zinc-blende GaP [F-43m], interstitial H by r²SCAN -> Bader charge on H for defect charge state q = +1 -0.57 e, Bader charge on H for defect charge state q = -1 -0.49 e
a-InGaO (In:Ga = 2:1), O atom (bonded to 4 In; 2.98 Å from the defect) at interstitial H (charge -1; as H on metal; nearest metals In at 1.9 Å, In at 2.0 Å, In at 2.4 Å, Ga at 2.7 Å and Ga at 3.2 Å) by r²SCAN (remark: such values missed their lab check; a learned potential made the glass; usually not the lowest form at this charge) -> ¹⁷O quadrupolar coupling constant C_Q 2.95 MHz, quadrupolar asymmetry 0.44
one Nb atom on substrate-free monolayer 1H-MoS2 with a Mo-centred vacancy complex that includes all six S neighbours, three from each face by rev-vdW-DF2 on r2SCAN+rVV10 geometries (remark: not checked against measurements; the empty opening is metastable; leaving the opening costs more) -> penetration barrier through the sheet from the landing site 0.59 eV
amorphous SiO2 with 4.1 OH per nm², carrying the product of O-H* + MoCp2H2 → O-MoH(C5H5)2* + H2, reaction MoH(C5H5)2* + H2 → MoH2(C5H5)* + CpH, 1.45 nm² periodic slab, gas held at 10 Pa by transition-state theory on HSE06-D3(BJ)//r2SCAN+rVV10 (remark: not checked against measurements; from a constrained structure, not a true saddle; one patch of a glass that a learned potential made; the precursor's own reaction is doubtful; the slab has a lower form; with estimated vibrations) -> Arrhenius activation energy for reaction from the adsorbed state (250 °C) 1.95 eV, log10 of the surface reaction rate constant relative to the adsorbed state, k in s⁻¹, T = 250 °C -7.3, log10 of the reaction probability at 250 °C -19.7